Crystal  Space group  Theory  Remark  Ratio of bulk modulus to shear modulus  Longitudinal speed of sound [km s⁻¹]  Sound velocity v$_T$ (shear mode) [km s⁻¹]  Average sound speed v$_{avg}$ [km s⁻¹]  Debye temperature T$_D$ [K]  Minimum lattice thermal conductivity [W/(m·K)]
Pd$_4$Ag$_3$Zn  I4/mmm  r²SCAN  metallic, and in good metals electrons carry most of the heat  3.81  4.19  1.85  2.08  248  0.70
HfCu  P4/nmm  r²SCAN  metallic, and in good metals electrons carry most of the heat  2.33  4.21  2.20  2.46  287  0.73
MnPd$_2$F$_8$  C2/c  r2SCAN+U  -  2.10  3.27  1.76  1.97  244  0.66
Ag$_3$(SeO$_4$)F  P$\bar{4}$3m  r²SCAN  -  13.0  3.60  0.95  1.08  132  0.51